Simulation summary

InSi$_{9}$C$_{10}$ [Pm, no. 6], dopants on nearby sites by GGA-PBE → minimum In–In separation 3.119 Å